{"formula": "Y3RhAgPdGa3", "sg": "P-6, no. 174", "case": "-1.5% [11-20] uniaxial strain", "xc": "r²SCAN+D3(BJ)", "mean atomic volume [Å³ per atom]": 19.4}
{"formula": "MnGe4S5", "sg": "I4, no. 79", "case": "ferromagnetic", "xc": "DFT-r2SCAN", "magnetic moment per atom [μB per atom]": 0.50}
{"formula": "SrNiYTaO6", "sg": "F-43m, no. 216", "xc": "DFT-HSE06", "mean atomic volume [Å³ per atom]": 12.2}
{"formula": "PbCdSeTe", "sg": "P3m1, no. 156", "xc": "HSE06@PBE", "computed band gap Eg [eV]": 1.17}
{"formula": "RbVOI4", "sg": "C2/m", "xc": "r²SCAN+D3(BJ)", "ΔEf [eV atom⁻¹]": -1.37}
{"formula": "MgHg2ZnTe4", "sg": "R3m, no. 160", "xc": "WC", "mean atomic volume [Å³ per atom]": 32.2}
{"formula": "TaNb2SiC4", "sg": "P3m1, no. 156", "case": "P3m1 chemical order, 10% hetero-pairs", "xc": "DFT-HSE06", "remark": "doubtful: it includes the strain energy of another functional's geometry", "ΔEf [eV atom⁻¹]": 0.02}
{"formula": "RbMnS2", "sg": "I-4m2", "xc": "DFT-PBEsol", "remark": "not the ground state", "mean atomic volume [Å³ per atom]": 23.5}